Simulation summary

LiNbO3-type ZnSnO3 (R3c) (+1.5% uniaxial strain along [0001]) was studied in r²SCAN, where its strain energy Es equals 1.623 meV atom⁻¹ and its stress along the uniaxial loading direction (positive for tension) equals 3.096 GPa.
Within r²SCAN, ZrTiSi (P4/nmm) is found to have a ΔEf of -0.83 eV/atom.
CuY2Ca (#123) was studied in SevenNet-0 (machine-learned potential), where its elastic stiffness c44 equals 10.96 GPa, its VRH Poisson's ratio equals 0.364, its longitudinal wave velocity of the polycrystalline aggregate equals 3.648 km s⁻¹, its S-wave velocity of the polycrystalline material equals 1.685 km s⁻¹ and its Debye temperature from elastic constants equals 185.2 K.
Within LDA, GaAl3N3Sb (P3m1) is found to have a N(E) within ~0.2 eV of EF of 0.148 states/eV per atom.
Within LDA, AlAgTi (#194) is found to have a N(E) within ~0.2 eV of EF of 0.973 states/eV per atom.
Within GGA-PBEsol, InNa2I3 (#71) (remark: doubtful: it relaxed to a cell whose proportions differ from the given one's by over 8%) is found to have a low-frequency dielectric constant of 12.5.
ZnSc2GeN4 (I-4) was studied in PET-MAD-S 1.6 (machine-learned potential), where its elastic stiffness c44 equals 93.32 GPa, its VRH Poisson's ratio equals 0.330, its longitudinal wave velocity of the polycrystalline aggregate equals 7.156 km s⁻¹, its S-wave velocity of the polycrystalline material equals 3.607 km s⁻¹ and its Debye temperature from elastic constants equals 514.6 K.
Sn2Si (#164) was studied in TASK, where its N(E) within ~0.2 eV of EF equals 0.084 states/eV per atom.